CoTaGe (Pnma)
functional: r²SCAN
net magnetic moment: 0.0 μB/atom

MoAl3B8 (Cmmm)
functional: r²SCAN
net magnetic moment: 0.0 μB/atom